r2SCAN+rVV10 run on O-deficient orthorhombic Pca2_1 ZrO2 with uncompensated vacancies on 3.12% of the O sites, (111) film, biaxial strain of +2%, Zr32O62 cell, uniform switching where the spacer layers take over the polar role and vice versa (remark: this method missed its lab check; real films switch at far lower fields) finished: intrinsic E_c from the steepest slope of the path (forward) = 8.4 MV/cm, intrinsic coercive field for backward switching, from the steepest slope of the energy path = 4.4 MV/cm
DFT-PBEsol run on a 2-atom Pt cluster on bare Si(100), with buckled dimers (p(2×2)), lowest form found, including any reaction with the surface (remark: the same calculation in r2SCAN+rVV10 missed its lab check; an atom lies within the surface; it reacts with the surface, and a lower structure may well be missing; the program warned about an electronic state) finished: per-atom atomization energy of the supported cluster, to free atoms and the bare surface = 6.91 eV
LAK on r2SCAN geometries run on amorphous oxide with a metal composition of In:Ga:Zn = 1:4:1, O atom (bonded to 3 Ga; 3.31 Å from the defect) at an O vacancy holding one H (charge -1; as H on metal; the missing O was bonded to 2 Ga and 1 Zn; nearest metals Ga at 1.3 Å, Ga at 1.7 Å, Zn at 2.1 Å, Ga at 3.0 Å and Ga at 3.5 Å) (remark: such values missed their lab check; a learned potential made the glass; metals trap two of the electrons, and in HSE06 such forms are almost never as stable as charge +1) finished: nuclear quadrupole coupling constant C_Q of ¹⁷O = 5.58 MHz
r2SCAN+rVV10 on r2SCAN geometries run on an extra Ir atom in organosilicate glass (SiCOH) with one methyl group to each Si, mean over cells' lowest sites (remark: not checked against measurements; the glass is a bond-switching model; inside a band) finished: (+/2+) thermodynamic transition level above the valence band edge = -0.55 eV